Computed values

ordered ZnSn0.5Ge0.5P2 (I-4), (001) facet, outermost layer a half layer of P, subsurface ZnGe, from the bulk band edges by r2SCAN → VBM depth below vacuum 5.60 eV
C40 NbSi2 (P6222), isolated P impurity by r2SCAN (remark: it replaces Si) → dissolution enthalpy under solute-saturated conditions 0.46 eV, misfit volume ΔV -1.3 Å³ per solute atom
LiInNb3Cl9 (P-1), (01-1) facet, outermost layer Cl, subsurface Cl, Cl and Li by r2SCAN → isotropic part of the surface stress tensor (positive for tension) 0.1 N/m
ordered ZrSe0.5S1.5 (C2/m), Zr monovacancy, lattice site 4i, frac. coords [0.25, 0, 0.63] by r²SCAN+rVV10 with HSE06 band edges (remark: further charges may be stable) → E(0/2+) - E_VBM 0.43 eV, E_CBM - E(0/2+) 0.91 eV, E(2-/0) - E_VBM 0.97 eV, E_CBM - E(2-/0) 0.37 eV, E(4-/2-) - E_VBM 1.13 eV, E_CBM - E(4-/2-) 0.21 eV